A surface Mo atom (bonded to 10 Mo, and to O and Si of the adsorbate; 0.1 Å above the adsorbate-free surface's top heavy atom) beside intact adsorbed Si(OEt)4 on pristine Mo(110) (coverage 0.89 per nm²) was studied in RPBE ΔSCF on r²SCAN+rVV10 geometries (remark: its lab check passed, but had no case like this; partly dissociated, with a bond stretched by over 18%), where its core-level Mo 3d5/2 binding energy (from the Fermi level, calibrated to one measured line) equals 227.77 eV and its core-level Mo 3d5/2 binding-energy shift (relative to the substrate's own line) equals -0.12 eV.